DFT results

Within HISS, Si DB with Si_2O backbonding near the interface of HfO2/SiO2/Si(001) (0.5 Å into the Si from interface 4, the lower (001) face of Si against SiO2, total charge 0, reaction: Si-H + H2S → Si-SH + H2) (remark: one path at one site in one model; not checked against measurements) is found to have an initial-state energy relative to the isolated neutral passivated site and gas-phase H2S of -0.37 eV and a TS energy vs. isolated neutral passivated site + H2S(g) of 1.42 eV.